Computed values

| crystal | functional | remark | result |
|---|---|---|---|
| Mo$_{0.5}$W$_{0.5}$Te$_2$/In2Se3-oct van der Waals heterostructure | r2SCAN+rVV10 | unreliable, as it has next to no gap | binding energy 15.7 meV/Å²; spacing 3.63 Å; interface dipole -0.322 eV |
| PdS$_2$/BiOBr van der Waals heterostructure | r2SCAN+rVV10 | - | binding energy 12.6 meV/Å²; spacing 3.30 Å; interface dipole 0.0497 eV |
| PdS$_2$/MoSSe van der Waals heterostructure | r2SCAN+rVV10 | - | binding energy 16.8 meV/Å²; spacing 3.32 Å; interface dipole -0.00787 eV |
| BiOCl/MgPSe$_3$ van der Waals heterostructure | r2SCAN+rVV10 | - | binding energy 11.2 meV/Å²; spacing 3.47 Å; interface dipole -0.0230 eV |
| BiBrTe on In2Se3-tet | r2SCAN+rVV10 | - | binding energy 11.7 meV/Å²; spacing 3.60 Å; interface dipole -0.0233 eV |
| BiOCl/WTeSe van der Waals heterostructure | r2SCAN+rVV10 | - | binding energy 14.0 meV/Å²; spacing 3.39 Å; interface dipole -0.0427 eV |
| InOCl on Bi2Se3 | r2SCAN+rVV10 | - | binding energy 9.88 meV/Å²; spacing 3.34 Å |
| BN on SnS2 | r2SCAN+rVV10 | - | binding energy 14.7 meV/Å²; spacing 3.44 Å; interface dipole -0.137 eV |
| CdI2 on PtO2 | r2SCAN+rVV10 | - | binding energy 13.0 meV/Å²; spacing 3.17 Å; interface dipole -0.178 eV |
| CdBr$_2$/HfS$_3$ van der Waals heterostructure | r2SCAN+rVV10 | - | binding energy 12.4 meV/Å²; spacing 3.47 Å; interface dipole -0.0140 eV |
| CaFI/SiH van der Waals heterostructure | r2SCAN+rVV10 | - | binding energy 7.10 meV/Å²; spacing 2.91 Å; interface dipole -0.0271 eV |
| CaI$_2$/WTeS van der Waals heterostructure | r2SCAN+rVV10 | - | binding energy 11.5 meV/Å²; spacing 3.59 Å; interface dipole -0.0886 eV |
| WTe$_2$/Mo$_{0.5}$W$_{0.5}$Se$_2$ van der Waals heterostructure | r2SCAN+rVV10 | - | binding energy 17.3 meV/Å²; spacing 3.73 Å; interface dipole -0.0423 eV |
| MgBr2 on SnSe2 | r2SCAN+rVV10 | - | binding energy 10.2 meV/Å²; spacing 3.56 Å; interface dipole -0.0600 eV |
| TeO$_2$/SnS$_2$ van der Waals heterostructure | r2SCAN+rVV10 | - | binding energy 13.5 meV/Å²; spacing 3.12 Å; interface dipole -0.0300 eV |
| CdI$_2$/BiTeI van der Waals heterostructure | r2SCAN+rVV10 | - | binding energy 9.57 meV/Å²; spacing 3.80 Å; interface dipole -0.0271 eV |
| BiTeI/Bi$_2$Se$_3$ van der Waals heterostructure | r2SCAN+rVV10 | - | binding energy 11.7 meV/Å²; spacing 3.52 Å; interface dipole -0.0497 eV |
| In2Se3-oct/MoTe$_2$ van der Waals heterostructure | r2SCAN+rVV10 | unreliable, as it has next to no gap | binding energy 15.8 meV/Å²; spacing 3.65 Å; interface dipole 0.562 eV |
| WSeS/PtSe$_2$ van der Waals heterostructure | r2SCAN+rVV10 | - | binding energy 16.0 meV/Å²; spacing 3.40 Å; interface dipole -0.00934 eV |
| GaS/PtTeSe van der Waals heterostructure | r2SCAN+rVV10 | - | binding energy 13.4 meV/Å²; spacing 3.46 Å; interface dipole -0.130 eV |
| MgCl$_2$/MoSTe van der Waals heterostructure | r2SCAN+rVV10 | - | binding energy 11.8 meV/Å²; spacing 3.61 Å; interface dipole -0.135 eV |
| WSeS/WTeS van der Waals heterostructure | r2SCAN+rVV10 | - | binding energy 17.7 meV/Å²; spacing 3.42 Å; interface dipole -0.0165 eV |
| LaOI/Mo$_{0.5}$W$_{0.5}$S$_2$ van der Waals heterostructure | r2SCAN+rVV10 | - | binding energy 13.1 meV/Å²; spacing 3.61 Å; interface dipole -0.0879 eV |
| PtSeTe/PtSeS van der Waals heterostructure | r2SCAN+rVV10 | - | binding energy 15.7 meV/Å²; spacing 3.47 Å; interface dipole -0.407 eV |